DFT results

When a vacuum-separated HfO₂ (112) slab containing 8 cation planes and constructed from the tetragonal structure (space group P42/nmc) (1 adsorbed NH₃ per face per 36 Å² surface unit cell, indices based on a 3.6 × 3.6 × 5.2 Å unit cell) is calculated with r2SCAN+rVV10 (remark: not checked against measurements; it may have no barrier to the lower form; sensitive to the arrangement of H; only metastable), the average net cation charge from Bader analysis in cation layer 7, counted from the termination with the higher vacuum level is 2.65 e and the average net cation charge from Bader analysis in cation layer 8, counted from the termination with the higher vacuum level is 2.61 e.
When an unsupported (011) nanosheet comprising 8 cationic layers of orthorhombic Pca21-Hf₀.₅Zr₀.₅O₂ (c-axis polarization, plane-by-plane Hf/Zr alternation, 2 extra F⁻ on the + surface and as many F in place of O on the − surface per 37 Å² cell) is calculated with r2SCAN+rVV10 (remark: not checked against measurements; it may have no barrier to the lower form; only metastable), the ⟨q_Bader⟩ of cations in cation layer 7 (numbered from the surface that P points to) is 2.68 e and the ⟨q_Bader⟩ of cations in cation layer 8 (numbered from the surface that P points to) is 2.61 e.